Computed values

Task: estimate the r2SCAN meta-GGA result for AgTaO3 (C2/m) (remark: without LO-TO splitting).
Answer: highest zone-center phonon frequency 927 cm-1

Q: What does r2SCAN meta-GGA give for V3Ag (Cmmm)?
A: The volume is 14.3 Å³/atom.

Task: estimate the MACE-MPA-0 (machine-learned potential) result for SrMgS2O8 (R-3) (+3% (0001) biaxial strain) (remark: without LO-TO splitting).
Answer: highest zone-center phonon frequency 1102 cm-1

Task: estimate the HSE06+D3(BJ) result for GeSbSe3 (R-3) ([1-100] axis strained uniaxially by +1%).
Answer: volume 25.3 Å³/atom

Task: estimate the PBEsol+D3 result for KNa2Au3As2 (R-3m).
Answer: volume 22.9 Å³/atom

Q: What does DFT (PBEsol) give for ZrTi2B2 (I4/mmm)?
A: The phonon-limited resistivity at 300 K is 25.7 μΩ cm.

Q: What does DFT (PBEsol) give for YAu2Al2 (I4/mmm)?
A: The volume is 19.3 Å³/atom.

Q: What does M06 give for α-quartz GeO2 (P3221)?
A: The calculated band gap is 5.84 eV.
When it is measured, the band gap is 6.6 eV (hexagonal, quartz type).

Q: What does DFT (PBEsol) give for CdZn2Te3 (Cc)?
A: The volume is 29.8 Å³/atom.

Task: estimate the r2SCAN meta-GGA result for ScAlN2 (P-4m2) (under an applied pressure of 2 GPa).
Answer: lowest optical phonon at the zone centre (negative if imaginary) 280.7 cm⁻¹, mean lattice thermal conductivity at 300 K 94.32 W/(m K), lattice thermal conductivity across the c axis at 300 K 109.9 W/(m K), lattice thermal conductivity along the c axis at 300 K 63.16 W/(m K) and mean lattice thermal conductivity at 300 K with a single isotope of each element 94.40 W/(m K)

Task: estimate the SCAN0 result for CsMg3ZnPAs2 (Pmm2).
Answer: calculated band gap 2.66 eV

Task: estimate the r2SCAN+rVV10 result for VWS4 (Amm2) (remark: doubtful: it includes the strain energy of another functional's geometry).
Answer: formation energy -1.03 eV/atom